DFT results

DFT-PBEsol gives orthorhombic CaMg2Te3 (No. 71) a static k value of 21.9. DFT-HSE06 gives tetragonal CsInS2 (No. 119) a density of 4.363 g/cm3, an average nearest-neighbour interatomic distance of 2.769 Å, a cell parameter a of 3.991 Å, a c-axis length of 14.90 Å and an average distance from the S site to its 2 nearest neighbors of 2.492 Å. DFT-r2SCAN predicts that rhombohedral Ni3Ag2AuIn6 (No. 148) has a formation energy of -0.09 eV atom⁻¹. DFT-PBEsol predicts that tetragonal Li2Al2SiGe (No. 115) has a density of 2.691 g/cm3, an average nearest-neighbour interatomic distance of 2.558 Å, a mean Ge–neighbor distance (8 nearest neighbors) of 2.570 Å and a mean Si–neighbor distance (8 nearest neighbors) of 2.561 Å. optB86b-vdW predicts that orthorhombic Ta2NbWRu2 (No. 65) has a density of states within about 0.2 eV of the Fermi energy of 0.740 states/eV per atom. DFT-HSE06 gives tetragonal Sc2CoAg (No. 123) a calculated VBM–CBM gap of 0.00 eV. PET-MAD-S 1.6 (machine-learned potential) predicts that trigonal ordered Sn0.2Si0.8C (No. 156) has a volume per atom of 11.5 Å^3/atom. DFT (LDA) predicts that SnIn4Te7 (P-3m1) has a bulk modulus B of 42 GPa. DFT-HSE06 gives cubic ordered Hf0.25Zr0.75Zn (No. 229) a density of states within about 0.2 eV of the Fermi energy of 0.202 states/eV per atom, a shear modulus (VRH average) of 56.00 GPa, a Young's modulus E in the Hill approximation of 144.2 GPa, a ν_VRH of 0.287, a longitudinal sound speed in the polycrystalline material of 4.824 km/s and a polycrystalline shear wave velocity of 2.635 km/s. DFT-HSE06 gives Ti2V3Ni (R-3m) a density of states within about 0.2 eV of the Fermi energy of 0.629 states/eV per atom. DFT-PBEsol predicts that BaPdSnSi2 (I4mm) (+1.5% shear strain between [001] and [110]) has a wavenumber of the lowest-lying optical phonon at the Brillouin zone centre (negative if imaginary) of 84.98 cm^-1. DFT-PBEsol predicts that Sr2Ca2As2S (I4/mmm) (remark: without LO-TO splitting) has a highest-frequency Γ mode without LO–TO splitting of 452 cm^-1. DFT-PBEsol gives cubic lithium hexafluorotantalate (LiTaF6) (No. 225) (lattice parameters set to LiVF6 values) (remark: without LO-TO splitting) a highest-frequency Γ mode without LO–TO splitting of 742 cm^-1. DFT-r2SCAN predicts that Rb2ThPbSeS3 (Pm) (on the lattice of K2ThPbSeS3) (remark: without LO-TO splitting) has a highest-frequency Γ mode without LO–TO splitting of 281 cm^-1. DFT-HSE06 gives CuAg7Ge (Imm2) a volume per atom of 17.1 Å^3/atom. DFT-HSE06 gives Ca3NbVO8 (Cm) a formation energy of -2.93 eV atom⁻¹.